Calculated properties

According to r²SCAN, a (112)-oriented Cu₄O₃ surface in I4₁/amd (outermost layer half a plane of Cu₂O₂, subsurface Cu₂O) has a surface energy σ of 1.07 J m-2.
At the r²SCAN level, a complex of a hydrogen interstitial defect and silicon incorporated on the aluminum sublattice in α-Al₂O₃ (remark: Si_Al–H_i(-2) has rearranged away from the named sites) shows a (1−/2−) double acceptor level above the valence band of 6.02 eV.
According to r2SCAN+U, the (-112) surface of BiNiO3 in P-1 (ending in half a plane of O over half a plane of O, 2 O and O) has a site-projected magnetic moment of the outermost Ni atoms of 1.61 μB.
According to r2SCAN with HSE06 band edges, vanadium incorporated on the copper sublattice in BeCuGaSe₃ in Cm (remark: further charges may be stable) has a 0–0 transition energy for hole capture starting from charge state 0 of 1.35 eV, a lattice relaxation energy for hole capture by the 0 charge state of 0.15 eV, a mean energy of the phonons coupled to hole capture by a centre of charge 0 of 35 meV, a lower-bound estimate of the Huang–Rhys parameter S for hole trapping in charge state 0 of 4.4, a classical barrier for nonradiative hole capture in charge state 0 of 2.32 eV and a peak photon energy emitted if hole capture by the 0 charge state is radiative of 1.19 eV.